{"formula": "(10-11) Co2Y3 surface", "sg": "#164", "case": "d_slab = 9.8 Å", "xc": "HSE06", "remark": "doubtful: it includes the strain energy of another functional's geometry", "surface energy σ [J m-2]": 1.11}
{"formula": "PdNi2", "sg": "Immm", "case": "(100) surface, 3.9 Å film", "xc": "MACE-MPA-0 (machine-learned potential)", "surface energy σ [J m-2]": 1.93}
{"formula": "(10-10) CaAs surface", "sg": "#189", "case": "d_slab = 18.0 Å", "xc": "LDA", "remark": "doubtful: it includes the strain energy of another functional's geometry", "surface energy σ [J m-2]": 0.99}
{"formula": "(0 1 0) Ge3Te4 surface", "sg": "#12", "case": "d_slab = 9.9 Å", "xc": "HSE06", "remark": "doubtful: it includes the strain energy of another functional's geometry", "surface energy σ [J m-2]": 0.12}
{"formula": "BaSrAu4", "sg": "Immm", "case": "(100) surface, 7.1 Å film", "xc": "BEEF-vdW", "remark": "doubtful: it includes the strain energy of another functional's geometry", "surface energy σ [J m-2]": 0.64}
{"formula": "(11-20) CaSb surface", "sg": "#160", "case": "d_slab = 4.8 Å", "xc": "PET-OMAD-S (machine-learned potential)", "surface energy σ [J m-2]": 0.62}
{"formula": "(0 1 0) VK2Cl3F surface", "sg": "#71", "case": "d_slab = 12.2 Å", "xc": "r²SCAN", "remark": "not the ground state", "surface energy σ [J m-2]": 0.32}
{"formula": "(0 1 0) SnAg2RaS4 surface", "sg": "#23", "case": "d_slab = 14.5 Å", "xc": "SCAN", "remark": "doubtful: it includes the strain energy of another functional's geometry", "surface energy σ [J m-2]": 0.30}